DFT results

| compound | space group | case | method | magnetic moment [μB/atom] |
|---|---|---|---|---|
| LaGd3Cd12 | P-6m2 | - | DFT (PBEsol) | 1.37 |
| IrCo | P-3m1 | (10-10) surface, 9.2 Å film | DFT (PBEsol) | 0.89 |
| UCuSb2 | P4/nmm | (1 0 0) face, 8.6-Å-thick slab | DFT (r2SCAN) | 0.64 |
| SrMnF6 | R-3m | (11-20) surface, 7.1 Å film | HISS | 0.38 |
| DyRu2Si2 | Fmmm | - | DFT (PBEsol) | 0.96 |
| Ti2VSi2Ge | Cmmm | (0 1 0) face, 6.4-Å-thick slab | DFT (PBEsol) | 0.08 |
| Ti3RuZn2 | - | (101) thin film, ~9 Å thick ({310} of the parent cubic lattice), outermost Ti replaced by Hf | BEEF-vdW | 0.08 |
| MnFe4Ni | Amm2 | (0 1 0) face, 8.5-Å-thick slab | hybrid DFT (HSE06) | 2.78 |